Computed values

DFT-PBE run on InAl3N4 (Pm), +3% (001) biaxial strain finished: conduction-band effective mass = 0.22 m_0
PET-OMAD-S (machine-learned potential) run on HfTi2TaSi8 (Pm) (remark: without LO-TO splitting) finished: maximum zone-center phonon frequency (no LO-TO splitting) = 448 cm-1
DFT-PBEsol run on ThCr2Si2-type BaRu2As2 (I4/mmm) finished: out-of-plane (c-axis) ρλ product = 30.91 10⁻¹⁶ Ω m²
DFT (LDA) run on BiI (F-43m) finished: D(E) averaged from about 0.2 eV below to about 0.2 eV above E_F = 1.188 states/eV per atom, mean Fermi velocity ⟨v_F⟩ = 3.741 10⁵ m/s, relative energy vs. the C2/m polymorph = 907.2 meV/atom
SevenNet-l3i5 (machine-learned potential) run on Ge7C (Amm2) finished: volume per atom = 20.7 Å^3/atom
PBE+D3(BJ) run on Bi2TeSe (P3m1), under uniaxial strain of +1.5% in the [11-20] direction, other dimensions fixed finished: nearest-neighbor distance averaged over all atoms = 3.016 Å, smallest first-neighbour distance of bismuth = 2.894 Å, largest Bi–ligand distance in the first coordination shell = 3.405 Å
DFT-r2SCAN run on CrOsO6 (P4/mbm), +1% (001) biaxial strain, out-of-plane dimension fixed finished: D(E) averaged from about 0.4 eV below to about 0.4 eV above E_F = 0.427 states/eV per atom, ΔE vs. the undeformed cell = 1.758 meV/atom, mean in-plane stress (negative in compression) = 2.585 GPa
DFT-PBEsol run on VFeCl6, 2D slab finished: maximum local spin moment = 3.632 μ_B